DFT results

Calculations on the band of the rock of CH3 bonded to N (the 3rd highest in wavenumber of 3 such; 2 modes per cell) at the reacting site after the step O-H* + Mo(NtBu)2(NMe2)2 → O-Mo(NtBu)2(NMe2)* + HNMe2 on α-cristobalite SiO2(101) with 4.9 single silanols per nm² (1.6 nm² cell) with r²SCAN+rVV10 (remark: such values missed their lab check in r2SCAN+rVV10; the product may have lower forms) yield a minimum harmonic wavenumber among the band's modes of 1061 cm-1, a maximum harmonic wavenumber among the band's modes of 1093 cm-1, a harmonic IR band position for out-of-plane polarization of 1062 cm-1 and an ω_harm (E ∥ surface) of 1077 cm-1.
Calculations on a pair made of As on the N site and P on the N site (AsN–PN) in wurtzite gallium nitride (P6₃mc, hexagonal) (charge +2, atom: Ga with 2 N at 1.85 Å, 1 P at 2.26 Å, 1 As at 2.33 Å and 1 Ga at 2.70 Å, 2.3 Å from the defect) with PBEsol ΔSCF on r²SCAN geometries (remark: such values missed their lab check, which had only other elements) yield a Ga 2p binding energy shift with respect to the pristine bulk of 1.23 eV.
Calculations on the reaction [C2H3O2]* + MoCp2H2 → H* + [C2H3O2]MoH(C5H5)2* (MoCp2H2 = bis(cyclopentadienyl)dihydridomolybdenum) at a full inhibitor layer of acetic acid (bound by AcOH + OH* → C2H3O2* + H2O; 5.4 per nm²) on amorphous Al₂O₃ with 7.2 OH per 100 Å² of surface (10 Pa gas pressure, 1.11 nm² cell) with transition-state theory on ωB97M-V//r²SCAN+rVV10 (remark: not checked against measurements; a higher saddle may lie on the way; an unconfirmed saddle; one patch of a glass that a learned potential made; other bonds change too; the reference layer relaxed to a lower form; the slab has a lower form; with estimated vibrations) yield an Arrhenius E_a of the reaction from the adsorbed state at 250 °C of 3.26 eV, a log k (base 10, k in s⁻¹) for the surface reaction from the adsorbed state at 250 °C of -19.2, a log10(k_rev/s⁻¹) at 250 °C of -1.2 and a log10(forward TOF / s⁻¹) at 250 °C, without the back reaction of -26.0.
With HSE06-D3(BJ)//r²SCAN+rVV10, we obtain for the ligand transfer F* + AlCl(CH3)2 → Cl* + AlF(CH3)2, which hands Cl to a top La atom (originally bonded to 9 F) on (0001) surface of LaF₃ (1.33 nm² supercell) (remark: not checked against measurements) a binding energy of the reactant on the surface before reaction (negative if bound) of -2.01 eV, an E_rxn, isolated reactants to isolated products of -0.45 eV, an energy change from the separated reactants to the products as adsorbed, desorption not included of -2.59 eV and an E_des(product) of 2.15 eV.